Relaxed structures from a DFT study of SiH3Cl adsorbed on Si-terminated CoSi2(111) precovered with 4.0 (Cp) per nm²

They can include metastable forms and reference structures, such as a clean host or a free molecule. Learned potentials proposed many of the starting structures, and made any amorphous part.

A slab (C30ClCo48H33Si97), relaxed in rev-vdW-DF2 with the first 72 atoms held:
209
Lattice="13.1029 0 0 -6.5515 11.3475 0 0 0 30" pbc="T T F"
Si 4.368 0 6
Si 10.919 0 6
Si 1.092 1.891 6
Si 7.643 1.891 6
Si -2.184 3.783 6
Si 4.368 3.783 6
Si 1.092 5.674 6
Si 7.643 5.674 6
Si -2.184 7.565 6
Si 4.368 7.565 6
Si -5.46 9.456 6
Si 1.092 9.456 6
Co 2.184 0 6.772
Co 8.735 0 6.772
Co -1.092 1.891 6.772
Co 5.46 1.891 6.772
Co 2.184 3.783 6.772
Co 8.735 3.783 6.772
Co -1.092 5.674 6.772
Co 5.459 5.674 6.772
Co -4.368 7.565 6.772
Co 2.184 7.565 6.772
Co -1.092 9.456 6.772
Co 5.459 9.456 6.772
Si 0 0 7.544
Si 6.551 0 7.544
Si 3.276 1.891 7.544
Si 9.827 1.891 7.544
Si 0 3.783 7.544
Si 6.551 3.783 7.544
Si -3.276 5.674 7.544
Si 3.276 5.674 7.544
Si 0 7.565 7.544
Si 6.551 7.565 7.544
Si -3.276 9.456 7.544
Si 3.276 9.456 7.544
Si 2.184 0 9.088
Si 8.735 0 9.088
Si -1.092 1.891 9.088
Si 5.46 1.891 9.088
Si 2.184 3.783 9.088
Si 8.735 3.783 9.088
Si -1.092 5.674 9.088
Si 5.459 5.674 9.088
Si -4.368 7.565 9.088
Si 2.184 7.565 9.088
Si -1.092 9.456 9.088
Si 5.459 9.456 9.088
Co 0 0 9.861
Co 6.551 0 9.861
Co 3.276 1.891 9.861
Co 9.827 1.891 9.861
Co 0 3.783 9.861
Co 6.551 3.783 9.861
Co -3.276 5.674 9.861
Co 3.276 5.674 9.861
Co 0 7.565 9.861
Co 6.551 7.565 9.861
Co -3.276 9.456 9.861
Co 3.276 9.456 9.861
Si 4.368 0 10.633
Si 10.919 0 10.633
Si 1.092 1.891 10.633
Si 7.643 1.891 10.633
Si -2.184 3.783 10.633
Si 4.368 3.783 10.633
Si 1.092 5.674 10.633
Si 7.643 5.674 10.633
Si -2.184 7.565 10.633
Si 4.368 7.565 10.633
Si -5.46 9.456 10.633
Si 1.092 9.456 10.633
Si 6.551 0.006 12.179
Si 3.272 1.869 12.181
Si 9.847 1.895 12.169
Si 0.001 3.767 12.167
Si 6.549 3.809 12.168
Si -3.259 5.681 12.18
Si 3.281 5.677 12.179
Si 6.555 7.548 12.172
Si -0.007 7.587 12.168
Si -3.258 9.447 12.184
Si 3.273 9.467 12.179
Si 6.549 11.344 12.175
Co 7.652 1.92 12.896
Co -2.163 3.767 12.943
Co 4.37 3.779 12.942
Co 1.074 5.686 12.895
Co 4.369 7.565 12.944
Co -5.457 9.453 12.917
Co 10.931 0.02 12.994
Co 1.072 1.883 12.99
Co 7.656 5.673 12.976
Co -2.157 7.582 13.001
Co 1.064 9.466 12.987
Co -2.164 11.323 12.983
Si 8.73 0.021 13.63
Si 2.183 3.79 13.62
Si 5.461 1.898 13.66
Si 8.742 3.796 13.7
Si -1.088 5.68 13.707
Si 5.464 5.671 13.72
Si -4.36 7.563 13.662
Si 2.184 7.576 13.66
Si 5.468 9.445 13.664
Si -4.366 11.328 13.667
Si -1.079 1.877 13.805
Si -1.085 9.456 13.832
Si 7.614 1.905 15.155
Si -2.18 3.781 15.18
Si 1.109 5.697 15.152
Si 7.634 9.438 15.239
Si 1.114 1.799 15.327
Si 4.384 3.764 15.284
Si 7.605 5.622 15.326
Si -2.088 7.546 15.336
Si 4.382 7.542 15.293
Si 1.086 9.431 15.334
Si -2.165 11.328 15.317
Si 4.461 11.289 15.332
Co 8.762 0.009 15.882
Co 5.468 1.888 15.946
Co 2.171 3.77 15.877
Co -4.324 7.539 15.925
Co 2.185 7.547 15.933
Co 5.492 9.39 15.929
Co -4.339 11.297 15.936
Co 8.765 3.721 16.028
Co -1.043 5.612 16.049
Co 5.403 5.65 16.073
Co -1.072 1.865 16.268
Co -1.058 9.468 16.311
Si 9.79 1.847 16.451
Si 0.067 3.788 16.454
Si 6.646 0.11 16.587
Si 3.199 5.658 16.563
Si -3.323 9.415 16.609
Si 6.579 3.736 16.746
Si 9.808 5.699 16.688
Si 6.63 7.548 16.741
Si 3.287 1.924 16.794
Si 0.089 7.471 16.803
Si 3.292 9.469 16.773
Si -6.479 11.23 16.897
C 9.777 3.226 18.007
C -1.166 4.505 17.998
C 10.974 2.23 18.065
C -0.863 2.975 18.061
C 10.399 4.636 18.19
C 5.358 5.641 18.157
C -0.571 9.343 18.298
C -2.04 9.434 18.385
H 1.784 9.252 18.484
C 6.162 4.4 18.558
C 6.201 6.854 18.555
H 7.868 8.996 18.629
H 10.877 1.377 18.744
H 9.007 2.973 18.744
H -0.569 5.047 18.74
H 4.367 5.636 18.653
C -0.188 7.944 18.732
C 2.824 9.521 18.715
H 0.021 10.172 18.707
H -2.476 10.392 18.686
H 2.212 1.241 18.806
C 3.042 1.976 18.756
H -0.085 2.644 18.758
H 5.52 10.285 18.841
C 6.5 10.793 18.874
H 5.58 3.597 19.029
H 1.809 3.884 19.002
H 5.657 7.673 19.045
C -2.475 8.214 19.089
H 8.962 0.358 19.166
H 10.157 5.028 19.194
C -5.48 9.881 19.213
C -1.418 7.395 19.312
H 0.742 7.804 19.295
C 2.614 3.259 19.382
C 7.276 4.933 19.367
C 7.308 6.286 19.352
H 3.539 7.462 19.353
H -3.504 8.009 19.367
H 4.759 0.634 19.466
C 2.882 10.78 19.493
C 4.165 1.531 19.625
C 3.47 8.521 19.594
H -1.472 6.444 19.837
H 7.972 4.304 19.924
H 8.032 6.896 19.891
C 0.01 0.471 19.951
H 12.376 1.25 20.116
C -4.823 10.35 20.313
C 3.377 3.505 20.482
C 4.342 2.428 20.634
C 3.908 9.143 20.728
C 3.528 10.542 20.672
C 1.056 0.197 20.781
H -3.939 9.913 20.779
H 3.293 4.369 21.142
H 5.092 2.363 21.422
H 3.729 11.273 21.455
H 0.938 8.086 21.619
H 4.45 8.675 21.55
H 1.35 0.778 21.655
Cl -0.599 10.56 21.73
Si 0.509 9.067 22.647
H 1.683 9.691 23.309
H -0.369 8.414 23.655

A slab (C30ClCo48H33Si97), relaxed in rev-vdW-DF2 with the first 72 atoms held:
209
Lattice="13.1029 0 0 -6.5515 11.3475 0 0 0 30" pbc="T T F"
Si 4.368 0 6
Si 10.919 0 6
Si 1.092 1.891 6
Si 7.643 1.891 6
Si -2.184 3.783 6
Si 4.368 3.783 6
Si 1.092 5.674 6
Si 7.643 5.674 6
Si -2.184 7.565 6
Si 4.368 7.565 6
Si -5.46 9.456 6
Si 1.092 9.456 6
Co 2.184 0 6.772
Co 8.735 0 6.772
Co -1.092 1.891 6.772
Co 5.46 1.891 6.772
Co 2.184 3.783 6.772
Co 8.735 3.783 6.772
Co -1.092 5.674 6.772
Co 5.459 5.674 6.772
Co -4.368 7.565 6.772
Co 2.184 7.565 6.772
Co -1.092 9.456 6.772
Co 5.459 9.456 6.772
Si 0 0 7.544
Si 6.551 0 7.544
Si 3.276 1.891 7.544
Si 9.827 1.891 7.544
Si 0 3.783 7.544
Si 6.551 3.783 7.544
Si -3.276 5.674 7.544
Si 3.276 5.674 7.544
Si 0 7.565 7.544
Si 6.551 7.565 7.544
Si -3.276 9.456 7.544
Si 3.276 9.456 7.544
Si 2.184 0 9.088
Si 8.735 0 9.088
Si -1.092 1.891 9.088
Si 5.46 1.891 9.088
Si 2.184 3.783 9.088
Si 8.735 3.783 9.088
Si -1.092 5.674 9.088
Si 5.459 5.674 9.088
Si -4.368 7.565 9.088
Si 2.184 7.565 9.088
Si -1.092 9.456 9.088
Si 5.459 9.456 9.088
Co 0 0 9.861
Co 6.551 0 9.861
Co 3.276 1.891 9.861
Co 9.827 1.891 9.861
Co 0 3.783 9.861
Co 6.551 3.783 9.861
Co -3.276 5.674 9.861
Co 3.276 5.674 9.861
Co 0 7.565 9.861
Co 6.551 7.565 9.861
Co -3.276 9.456 9.861
Co 3.276 9.456 9.861
Si 4.368 0 10.633
Si 10.919 0 10.633
Si 1.092 1.891 10.633
Si 7.643 1.891 10.633
Si -2.184 3.783 10.633
Si 4.368 3.783 10.633
Si 1.092 5.674 10.633
Si 7.643 5.674 10.633
Si -2.184 7.565 10.633
Si 4.368 7.565 10.633
Si -5.46 9.456 10.633
Si 1.092 9.456 10.633
Si 6.55 0.006 12.178
Si 3.271 1.869 12.181
Si 9.845 1.896 12.169
Si 0 3.768 12.167
Si 6.547 3.81 12.168
Si -3.259 5.682 12.18
Si 3.279 5.677 12.18
Si 6.553 7.549 12.171
Si -0.007 7.586 12.168
Si -3.259 9.448 12.183
Si 3.271 9.467 12.179
Si 6.547 11.345 12.175
Co 7.65 1.921 12.896
Co -2.163 3.769 12.942
Co 4.369 3.779 12.941
Co 1.073 5.685 12.895
Co 4.367 7.566 12.945
Co -5.458 9.454 12.916
Co 10.929 0.022 12.995
Co 1.071 1.883 12.989
Co 7.655 5.674 12.976
Co -2.158 7.583 13.003
Co 1.062 9.466 12.988
Co -2.165 11.323 12.983
Si 8.728 0.022 13.628
Si 2.182 3.79 13.624
Si 5.459 1.899 13.661
Si 8.741 3.796 13.697
Si -1.088 5.681 13.708
Si 5.462 5.672 13.719
Si -4.362 7.564 13.659
Si 2.183 7.577 13.662
Si 5.466 9.447 13.662
Si -4.367 11.329 13.667
Si -1.08 1.879 13.804
Si -1.086 9.457 13.835
Si 7.611 1.907 15.155
Si -2.181 3.783 15.178
Si 1.108 5.696 15.153
Si 7.631 9.44 15.238
Si 1.112 1.801 15.326
Si 4.382 3.763 15.283
Si 7.601 5.623 15.325
Si -2.087 7.548 15.339
Si 4.377 7.541 15.293
Si 1.083 9.43 15.337
Si -2.167 11.33 15.317
Si 4.459 11.291 15.333
Co 8.76 0.011 15.877
Co 5.465 1.888 15.948
Co 2.172 3.768 15.883
Co -4.327 7.541 15.92
Co 2.181 7.545 15.936
Co 5.489 9.39 15.925
Co -4.342 11.299 15.936
Co 8.761 3.722 16.025
Co -1.042 5.614 16.052
Co 5.399 5.649 16.072
Co -1.075 1.869 16.266
Co -1.06 9.47 16.32
Si 9.787 1.849 16.449
Si 0.068 3.79 16.458
Si 6.644 0.111 16.587
Si 3.197 5.657 16.567
Si -3.326 9.417 16.603
Si 6.576 3.737 16.747
Si 9.806 5.7 16.676
Si 6.625 7.548 16.739
Si 3.286 1.92 16.804
Si 0.088 7.472 16.817
Si 3.289 9.468 16.768
Si -6.483 11.235 16.891
C 9.771 3.227 18.005
C -1.177 4.511 17.994
C 10.97 2.234 18.063
C -0.87 2.982 18.06
C 10.388 4.64 18.179
C 5.351 5.638 18.154
C -0.584 9.348 18.313
C -2.053 9.438 18.386
H 1.773 9.272 18.47
C 6.159 4.4 18.558
C 6.189 6.854 18.553
H 7.844 8.991 18.617
H 10.875 1.384 18.745
H 9.004 2.974 18.746
H -0.585 5.056 18.737
H 4.361 5.631 18.653
C -0.203 7.948 18.75
C 2.815 9.53 18.702
H 0.007 10.178 18.721
H -2.494 10.396 18.679
H 2.211 1.226 18.817
C 3.041 1.961 18.774
H -0.095 2.651 18.762
H 5.5 10.291 18.826
C 6.483 10.793 18.865
H 5.58 3.596 19.029
H 1.813 3.874 18.986
H 5.639 7.673 19.039
H 8.982 0.377 19.136
C -2.495 8.216 19.08
H 10.14 5.036 19.178
C -5.506 9.872 19.206
C -1.44 7.397 19.311
H 0.721 7.811 19.325
H -3.527 8.006 19.34
C 2.612 3.251 19.382
C 7.27 4.938 19.369
C 7.295 6.291 19.354
H 3.5 7.466 19.359
H 4.749 0.621 19.517
C 2.881 10.793 19.475
C 3.438 8.527 19.595
C 4.16 1.524 19.654
H -1.504 6.441 19.825
C -0.011 0.464 19.949
H 7.97 4.314 19.927
H 8.015 6.903 19.897
H 12.353 1.241 20.116
C -4.856 10.328 20.316
C 3.377 3.515 20.478
C 4.338 2.438 20.649
C 3.862 9.148 20.735
C 3.505 10.554 20.665
C 1.026 0.176 20.786
H -3.981 9.88 20.786
H 0.252 4.896 20.963
H 3.302 4.395 21.119
H 5.089 2.387 21.438
H 3.705 11.287 21.446
Cl 10.932 3.41 21.552
H 4.383 8.678 21.569
H 1.314 0.744 21.671
Si -0.308 4.141 22.117
H 0.552 2.986 22.471
H -0.51 5.043 23.28

A slab (C30ClCo48H33Si97), relaxed in rev-vdW-DF2 with the first 72 atoms held:
209
Lattice="13.1029 0 0 -6.5515 11.3475 0 0 0 30" pbc="T T F"
Si 4.368 0 6
Si 10.919 0 6
Si 1.092 1.891 6
Si 7.643 1.891 6
Si -2.184 3.783 6
Si 4.368 3.783 6
Si 1.092 5.674 6
Si 7.643 5.674 6
Si -2.184 7.565 6
Si 4.368 7.565 6
Si -5.46 9.456 6
Si 1.092 9.456 6
Co 2.184 0 6.772
Co 8.735 0 6.772
Co -1.092 1.891 6.772
Co 5.46 1.891 6.772
Co 2.184 3.783 6.772
Co 8.735 3.783 6.772
Co -1.092 5.674 6.772
Co 5.459 5.674 6.772
Co -4.368 7.565 6.772
Co 2.184 7.565 6.772
Co -1.092 9.456 6.772
Co 5.459 9.456 6.772
Si 0 0 7.544
Si 6.551 0 7.544
Si 3.276 1.891 7.544
Si 9.827 1.891 7.544
Si 0 3.783 7.544
Si 6.551 3.783 7.544
Si -3.276 5.674 7.544
Si 3.276 5.674 7.544
Si 0 7.565 7.544
Si 6.551 7.565 7.544
Si -3.276 9.456 7.544
Si 3.276 9.456 7.544
Si 2.184 0 9.088
Si 8.735 0 9.088
Si -1.092 1.891 9.088
Si 5.46 1.891 9.088
Si 2.184 3.783 9.088
Si 8.735 3.783 9.088
Si -1.092 5.674 9.088
Si 5.459 5.674 9.088
Si -4.368 7.565 9.088
Si 2.184 7.565 9.088
Si -1.092 9.456 9.088
Si 5.459 9.456 9.088
Co 0 0 9.861
Co 6.551 0 9.861
Co 3.276 1.891 9.861
Co 9.827 1.891 9.861
Co 0 3.783 9.861
Co 6.551 3.783 9.861
Co -3.276 5.674 9.861
Co 3.276 5.674 9.861
Co 0 7.565 9.861
Co 6.551 7.565 9.861
Co -3.276 9.456 9.861
Co 3.276 9.456 9.861
Si 4.368 0 10.633
Si 10.919 0 10.633
Si 1.092 1.891 10.633
Si 7.643 1.891 10.633
Si -2.184 3.783 10.633
Si 4.368 3.783 10.633
Si 1.092 5.674 10.633
Si 7.643 5.674 10.633
Si -2.184 7.565 10.633
Si 4.368 7.565 10.633
Si -5.46 9.456 10.633
Si 1.092 9.456 10.633
Si 6.552 0.007 12.179
Si 3.272 1.87 12.18
Si 9.845 1.895 12.169
Si -0.001 3.768 12.167
Si 6.549 3.809 12.169
Si -3.26 5.682 12.18
Si 3.281 5.678 12.179
Si 6.555 7.549 12.172
Si -0.007 7.589 12.168
Si -3.26 9.449 12.184
Si 3.273 9.468 12.18
Si 6.548 11.345 12.175
Co 7.652 1.92 12.898
Co -2.164 3.768 12.942
Co 4.37 3.78 12.942
Co 1.073 5.688 12.894
Co 4.369 7.566 12.944
Co -5.457 9.454 12.917
Co 10.931 0.022 12.994
Co 1.072 1.884 12.99
Co 7.655 5.674 12.977
Co -2.159 7.583 12.999
Co 1.064 9.467 12.987
Co -2.164 11.324 12.982
Si 8.73 0.022 13.635
Si 2.182 3.792 13.616
Si 5.46 1.899 13.662
Si 8.741 3.796 13.701
Si -1.089 5.682 13.704
Si 5.463 5.673 13.72
Si -4.361 7.564 13.663
Si 2.185 7.578 13.66
Si 5.468 9.447 13.665
Si -4.366 11.329 13.667
Si -1.08 1.879 13.804
Si -1.085 9.457 13.831
Si 7.613 1.907 15.157
Si -2.184 3.783 15.179
Si 1.107 5.702 15.151
Si 7.633 9.441 15.239
Si 1.115 1.8 15.327
Si 4.384 3.764 15.284
Si 7.604 5.623 15.327
Si -2.092 7.548 15.335
Si 4.383 7.545 15.292
Si 1.087 9.434 15.334
Si -2.164 11.328 15.315
Si 4.459 11.293 15.333
Co 8.762 0.011 15.888
Co 5.464 1.888 15.949
Co 2.17 3.775 15.87
Co -4.328 7.541 15.926
Co 2.186 7.551 15.935
Co 5.49 9.394 15.93
Co -4.336 11.299 15.936
Co 8.763 3.723 16.03
Co -1.047 5.615 16.045
Co 5.402 5.65 16.073
Co -1.072 1.869 16.266
Co -1.059 9.468 16.308
Si 0.065 3.792 16.445
Si 9.79 1.85 16.455
Si 6.644 0.113 16.588
Si 3.199 5.662 16.558
Si -3.325 9.417 16.61
Si 6.576 3.737 16.749
Si 9.806 5.703 16.689
Si 6.625 7.551 16.742
Si 3.283 1.928 16.796
Si 0.087 7.471 16.8
Si 3.293 9.468 16.779
Si -6.477 11.236 16.894
C 9.78 3.228 18.011
C -1.168 4.515 17.992
C 10.982 2.237 18.065
C -0.859 2.988 18.056
C 10.397 4.641 18.19
C 5.349 5.635 18.158
C -0.567 9.335 18.291
C -2.034 9.437 18.388
H 1.783 9.285 18.499
C 6.156 4.397 18.563
C 6.187 6.85 18.553
H 7.858 8.993 18.627
H 10.895 1.386 18.747
H -0.572 5.06 18.731
H 4.357 5.627 18.651
C -0.189 7.935 18.729
C 2.829 9.527 18.73
H 0.035 10.165 18.681
H -2.465 10.399 18.683
H 2.163 1.29 18.8
C 3.007 2.009 18.753
H -0.078 2.662 18.753
H 9.013 2.973 18.75
H 5.524 10.303 18.84
C 6.508 10.805 18.867
H 5.577 3.592 19.036
H 1.806 3.943 18.954
H 5.638 7.669 19.041
H 9.055 0.383 19.147
C -2.473 8.221 19.094
H 10.156 5.033 19.194
C -5.483 9.88 19.21
C -1.421 7.396 19.314
H 0.74 7.792 19.292
C 2.592 3.307 19.356
C 7.269 4.936 19.368
C 7.297 6.289 19.35
H 3.484 7.455 19.386
H -3.501 8.026 19.382
H 4.671 0.634 19.526
C 2.934 10.792 19.491
C 3.451 8.519 19.615
C 4.103 1.552 19.651
H -1.478 6.45 19.848
C 0.026 0.481 19.946
H 7.97 4.311 19.925
H 8.02 6.903 19.886
H -0.7 1.271 20.108
C -4.826 10.34 20.314
C 3.338 3.552 20.468
H 6.846 0.329 20.671
C 4.277 2.458 20.652
C 3.921 9.139 20.738
C 3.592 10.55 20.666
C 1.065 0.194 20.78
H -3.951 9.894 20.787
H 3.256 4.423 21.119
H 0.809 9.306 21.143
H 3.847 11.286 21.429
H 5.002 2.384 21.463
H 4.454 8.663 21.561
H 1.361 0.769 21.657
Si 0.42 10.619 21.71
Cl -1.475 10.384 22.547
H 1.339 11.049 22.795

A slab (C30ClCo48H33Si97), relaxed in rev-vdW-DF2 with the first 72 atoms held:
209
Lattice="13.1029 0 0 -6.5515 11.3475 0 0 0 30" pbc="T T F"
Si 4.368 0 6
Si 10.919 0 6
Si 1.092 1.891 6
Si 7.643 1.891 6
Si -2.184 3.783 6
Si 4.368 3.783 6
Si 1.092 5.674 6
Si 7.643 5.674 6
Si -2.184 7.565 6
Si 4.368 7.565 6
Si -5.46 9.456 6
Si 1.092 9.456 6
Co 2.184 0 6.772
Co 8.735 0 6.772
Co -1.092 1.891 6.772
Co 5.46 1.891 6.772
Co 2.184 3.783 6.772
Co 8.735 3.783 6.772
Co -1.092 5.674 6.772
Co 5.459 5.674 6.772
Co -4.368 7.565 6.772
Co 2.184 7.565 6.772
Co -1.092 9.456 6.772
Co 5.459 9.456 6.772
Si 0 0 7.544
Si 6.551 0 7.544
Si 3.276 1.891 7.544
Si 9.827 1.891 7.544
Si 0 3.783 7.544
Si 6.551 3.783 7.544
Si -3.276 5.674 7.544
Si 3.276 5.674 7.544
Si 0 7.565 7.544
Si 6.551 7.565 7.544
Si -3.276 9.456 7.544
Si 3.276 9.456 7.544
Si 2.184 0 9.088
Si 8.735 0 9.088
Si -1.092 1.891 9.088
Si 5.46 1.891 9.088
Si 2.184 3.783 9.088
Si 8.735 3.783 9.088
Si -1.092 5.674 9.088
Si 5.459 5.674 9.088
Si -4.368 7.565 9.088
Si 2.184 7.565 9.088
Si -1.092 9.456 9.088
Si 5.459 9.456 9.088
Co 0 0 9.861
Co 6.551 0 9.861
Co 3.276 1.891 9.861
Co 9.827 1.891 9.861
Co 0 3.783 9.861
Co 6.551 3.783 9.861
Co -3.276 5.674 9.861
Co 3.276 5.674 9.861
Co 0 7.565 9.861
Co 6.551 7.565 9.861
Co -3.276 9.456 9.861
Co 3.276 9.456 9.861
Si 4.368 0 10.633
Si 10.919 0 10.633
Si 1.092 1.891 10.633
Si 7.643 1.891 10.633
Si -2.184 3.783 10.633
Si 4.368 3.783 10.633
Si 1.092 5.674 10.633
Si 7.643 5.674 10.633
Si -2.184 7.565 10.633
Si 4.368 7.565 10.633
Si -5.46 9.456 10.633
Si 1.092 9.456 10.633
Si 6.551 0.006 12.178
Si 3.272 1.87 12.181
Si 9.847 1.897 12.169
Si 0.002 3.768 12.167
Si 6.548 3.81 12.168
Si -3.258 5.683 12.18
Si 3.281 5.677 12.18
Si 6.554 7.549 12.171
Si -0.006 7.586 12.168
Si -3.258 9.448 12.184
Si 3.272 9.467 12.179
Si 6.548 11.345 12.175
Co 7.652 1.921 12.895
Co -2.162 3.769 12.942
Co 4.37 3.779 12.941
Co 1.075 5.686 12.895
Co 4.368 7.566 12.945
Co -5.457 9.454 12.916
Co 10.931 0.022 12.995
Co 1.072 1.884 12.989
Co 7.656 5.674 12.975
Co -2.157 7.583 13.003
Co 1.063 9.466 12.988
Co -2.164 11.323 12.983
Si 8.729 0.022 13.627
Si 2.183 3.79 13.625
Si 5.461 1.899 13.661
Si 8.742 3.797 13.697
Si -1.086 5.682 13.708
Si 5.463 5.672 13.719
Si -4.361 7.564 13.658
Si 2.184 7.577 13.662
Si 5.468 9.447 13.662
Si -4.367 11.329 13.666
Si -1.079 1.879 13.804
Si -1.085 9.458 13.835
Si 7.614 1.908 15.154
Si -2.179 3.784 15.178
Si 1.111 5.696 15.153
Si 7.633 9.441 15.238
Si 1.114 1.802 15.326
Si 4.385 3.764 15.283
Si 7.603 5.624 15.324
Si -2.084 7.548 15.339
Si 4.379 7.543 15.293
Si 1.086 9.43 15.337
Si -2.164 11.331 15.317
Si 4.461 11.292 15.333
Co 8.762 0.012 15.876
Co 5.468 1.889 15.947
Co 2.175 3.768 15.885
Co -4.324 7.541 15.919
Co 2.184 7.546 15.937
Co 5.491 9.39 15.926
Co -4.339 11.3 15.935
Co 8.763 3.723 16.025
Co -1.04 5.614 16.052
Co 5.401 5.651 16.072
Co -1.072 1.87 16.266
Co -1.057 9.47 16.32
Si 9.79 1.85 16.448
Si 0.071 3.791 16.459
Si 6.646 0.111 16.585
Si 3.199 5.658 16.569
Si -3.324 9.418 16.602
Si 6.578 3.738 16.746
Si 9.808 5.701 16.676
Si 6.628 7.548 16.738
Si 3.291 1.921 16.803
Si 0.091 7.473 16.817
Si 3.291 9.469 16.769
Si -6.481 11.236 16.891
C 9.773 3.228 18.005
C -1.174 4.512 17.994
C 10.972 2.235 18.063
C -0.868 2.983 18.061
C 10.39 4.641 18.179
C 5.352 5.643 18.154
C -0.581 9.348 18.313
C -2.051 9.438 18.385
H 1.778 9.27 18.473
C 6.16 4.404 18.556
C 6.193 6.858 18.553
H 7.848 8.992 18.615
H 10.877 1.385 18.745
H 9.007 2.975 18.746
H -0.583 5.057 18.737
H 4.363 5.638 18.654
C -0.199 7.949 18.75
C 2.818 9.538 18.703
H 0.009 10.179 18.72
H -2.493 10.395 18.679
H 2.227 1.215 18.819
C 3.054 1.953 18.774
H -0.093 2.652 18.762
H 5.505 10.292 18.827
C 6.488 10.794 18.865
H 5.579 3.6 19.027
H 1.821 3.861 18.997
H 5.644 7.678 19.041
H 8.968 0.385 19.12
C -2.491 8.215 19.08
H 10.142 5.036 19.178
C -5.501 9.873 19.205
C -1.436 7.397 19.311
H 0.724 7.812 19.325
H -3.523 8.004 19.341
C 2.623 3.239 19.389
C 7.271 4.939 19.368
C 7.298 6.292 19.354
H 3.518 7.484 19.375
H 4.771 0.617 19.505
C 2.874 10.807 19.467
C 4.178 1.517 19.648
C 3.449 8.546 19.603
H -1.499 6.441 19.826
C -0.005 0.464 19.949
H 7.97 4.314 19.926
H 8.019 6.903 19.898
H 12.358 1.241 20.116
C -4.851 10.329 20.314
C 3.39 3.501 20.484
C 4.356 2.426 20.647
C 3.868 9.179 20.738
C 3.5 10.581 20.658
C 1.032 0.176 20.785
H -3.975 9.88 20.784
H 0.236 4.868 20.961
H 3.314 4.377 21.129
H 5.109 2.374 21.433
H 3.695 11.322 21.434
Cl 10.905 3.4 21.552
H 4.392 8.718 21.576
H 1.32 0.744 21.67
Si -0.329 4.12 22.115
H 0.524 2.959 22.471
H -0.524 5.025 23.278
